InAu2Si3 (P-4m2) was studied in DFT-PBEsol, where its ρλ along the c-axis equals 12.93 10⁻¹⁶ Ω m².
Within DFT (r2SCAN), GeMo2SiSb2 (P-4m2) is found to have a ρλ along the c-axis of 30.27 10⁻¹⁶ Ω m².
Within DFT (r2SCAN), AgMg3Ba2 (R-3m) is found to have a ρλ along the c-axis of 17.39 10⁻¹⁶ Ω m².
Within optB88-vdW, VTiB4 (P6/mmm) ((1+1) SL) is found to have a ρλ along the c-axis of 10.57 10⁻¹⁶ Ω m².
Ti2Se (P63/mmc) was studied in DFT-PBEsol, where its ρλ along the c-axis equals 72.58 10⁻¹⁶ Ω m².
Ga2Al2Y (I4/mmm) was studied in DFT-PBEsol, where its ρλ along the c-axis equals 12.40 10⁻¹⁶ Ω m².
Within DFT-PBEsol, GaZnZr4 (I422) is found to have a ρλ along the c-axis of 11.86 10⁻¹⁶ Ω m².
Within DFT (r2SCAN), ZnTaSi2 (P4/mmm) (cell parameters taken from TaZnAl2) is found to have a ρλ along the c-axis of 6.458 10⁻¹⁶ Ω m².